{"formula": "monoclinic TaSn3Se8", "sg": "P2/m", "case": "+1% biaxial strain in the (010) plane", "xc": "DFT-LDA", "density of states within about 0.4 eV of the Fermi level [states/eV per atom]": 0.237}
{"formula": "monoclinic W2MoCrC4", "sg": "Cm", "xc": "WC", "density of states within about 0.4 eV of the Fermi level [states/eV per atom]": 0.246}